Crystal  Space group  Functional  B0 [GPa]
Pt9Rh7Ta4  #123  r²SCAN  281